Calculated properties

When As2Ba5OPt (space group Cmc21, no. 36) is calculated with r2SCAN+rVV10, the avg. Bader charge (Ba) is 1.30 e, the avg. Bader charge (Pt) is -1.40 e, the avg. Bader charge (As) is -1.82 e and the avg. Bader charge (O) is -1.44 e.
When Fr3NpF7 (space group Cm) is calculated with r2SCAN+U, the ΔE_f is -3.43 eV per atom.